Calculated properties

Task: estimate the r2SCAN+rVV10 result for a rearranged OH-bearing amorphous InGaZnO4 slab with 6.9 Cl atoms per nm² in place of OH (surface unit cell of 1.16 nm²) (remark: a rebuilt layer, which a real surface needn't reach; from a provisional projection; one patch of a glass that a learned potential made).
Answer: initial mean ICOHP of intact Ga–O backbonds, surface Ga later bonded to 1 added Cl -5.74 eV and post-modification mean ICOHP of surviving back bonds to O at surface Ga bonded to 1 added Cl -5.81 eV

Task: estimate the r2SCAN+rVV10 result for initially clean amorphous Al2O3 after adsorption of 9.9 HCl/nm² (surface unit cell of 1.11 nm²) (remark: a rebuilt layer, which a real surface needn't reach; from a provisional projection; one patch of a glass that a learned potential made).
Answer: initial mean ICOHP of intact Al–O backbonds, surface Al later bonded to 1 added Cl -6.47 eV and post-modification mean ICOHP of surviving back bonds to O at surface Al bonded to 1 added Cl -6.26 eV

Q: What does r2SCAN+rVV10 give for initially bare monoclinic HfO2(-111), after adsorbing 1.5 HF per nm² (1.31 nm² cell) (remark: from a provisional projection)?
A: The initial mean ICOHP of intact Hf–O backbonds, surface Hf later bonded to 1 added F is -4.89 eV and the post-modification mean ICOHP of surviving back bonds to O at surface Hf bonded to 1 added F is -4.18 eV.

Q: What does r2SCAN+rVV10 give for a rearranged form of bare β-Ga2O3(010), after adsorbing 10.2 HCl per nm² (1.37 nm² cell) (remark: a rebuilt layer, which a real surface needn't reach; from a provisional projection)?
A: The mean Ga–O back-bond ICOHP on the unmodified surface (bonds that stay intact, surface Ga later lifted and bonded to 3 added Cl) is -6.73 eV and the ⟨ICOHP⟩ of intact Ga–O back bonds after modification (lifted surface Ga carrying 3 added Cl) is -4.70 eV.

Task: estimate the r2SCAN+rVV10 result for α-cristobalite SiO2(101) carrying 4.9 Q3 silanols per nm², with 3.7 OH per nm² exchanged for Cl (surface unit cell of 1.63 nm²) (remark: from a provisional projection).
Answer: initial mean ICOHP of intact Si–O backbonds, surface Si later bonded to 1 added Cl -8.98 eV and post-modification mean ICOHP of surviving back bonds to O at surface Si bonded to 1 added Cl -8.88 eV

Task: estimate the r2SCAN+rVV10 result for initially bare anatase TiO2(101), after replacing 5.2 O per nm² by 2 Cl each (1.16 nm² cell) (remark: from a provisional projection).
Answer: initial mean ICOHP of intact Ti–O backbonds, surface Ti later bonded to 1 added Cl -3.76 eV and post-modification mean ICOHP of surviving back bonds to O at surface Ti bonded to 1 added Cl -4.41 eV